Compound; Space group; System; Functional; Remark; Result
Ba4N2FCl; R-3m; -; HSE06; -; "C13 29.30 GPa; C33 76.14 GPa; C44 20.18 GPa; Poisson's ratio (Voigt–Reuss–Hill average) 0.298; polycrystalline longitudinal sound velocity 3.808 km s⁻¹; aggregate shear-wave velocity VS 2.042 km s⁻¹"
In2AlP2As; Cm; pressurized to 2 GPa; HSE06; -; "a-axis lattice constant 21.19 Å; b 4.083 Å; unit-cell parameter c 7.073 Å; density ρ 4.529 g/cm³; average nearest-neighbor distance ⟨dNN⟩ 2.444 Å; shortest In–X distance (X in the first shell) 2.504 Å"
Sr2TeF2; I4/mmm; -; LDA; doubtful: it includes the strain energy of another functional's geometry; formation enthalpy -3.20 eV/atom
intermetallic RuAu3; Cmmm; -; r2SCAN; without LO-TO splitting; highest Γ-point phonon frequency 167 cm-1
Zn2TeSe; Cm; -; HSE06; -; electron effective mass m* 0.19 m_e
strontium palladium oxide (SrPdO3); C2/m; (010) plane strained biaxially by +2%, remaining dimensions unchanged; LDA; -; "strain energy 8.708 meV/atom; mean biaxial stress (tension positive) 5.161 GPa"
intermetallic Rh3Ir; Pm-3m; uniaxial strain ε = +3% along [001]; GAM; -; calculated bandgap energy 0.00 eV
intermetallic BaIr2Ru; R3m; -; PBEsol; without LO-TO splitting; highest Γ-point phonon frequency 190 cm-1
aluminum gallium oxide (AlGa3O4); C2; -; r2SCAN; -; formation enthalpy -1.94 eV/atom
MoWSe2Te2; P3m1; -; SCAN+rVV10; -; cell volume per atom 22.8 Å³/atom
MnCr2Se4; P-1; -; HISS; doubtful; "reciprocal of the direction-averaged inverse hole effective mass 0.544 m_e; maximum site-projected spin moment 4.610 μB"
Ta8Al; I4/mmm; +0.5% biaxial strain in the (001) plane; LDA; -; electronic density of states near the Fermi level (within about 0.2 eV) 1.079 states/eV per atom
SrCu2SiSe4; I-42m; -; MACE-MPA-0 (machine-learned potential); -; incompressibility 45 GPa
SrCdAsI; R-3m; -; CAM-B3LYP; doubtful: the k-mesh, or the interpolation on it, may be too coarse; calculated minimum vertical band gap 4.434 eV
silver gold tin antimonide (Ag2Au2SnSb); P4mm; -; WC; doubtful: it includes the strain energy of another functional's geometry; mixing enthalpy with respect to P4mm Ag4SnSb and P4mm Au4SnSb -74.17 meV/atom
ruthenium aluminum silicide (Ru2AlSi); Fm-3m; uniaxial strain ε = +1% along [110]; HSE06; -; cell volume per atom 12.5 Å³/atom